First-principles data

clean monoclinic HfO2(001) surface, surface Hf atom (bonded to 6 O; 0.9 Å below the adsorbate-free surface's top heavy atom) beside intact adsorbed Ru(EtCp)2, θ = 0.95 nm⁻²
functional: r2SCAN ΔSCF on r2SCAN+rVV10 geometries
remark: its lab check passed, but had no case like this; the surface is metastable, as it has a lower form; partly dissociated, with a bond stretched by over 18%; a bond of the surface opens; less sure for a transition metal in a compound
initial-state part of the Hf 4f7/2 shift (relative to the substrate's own line): -0.11 eV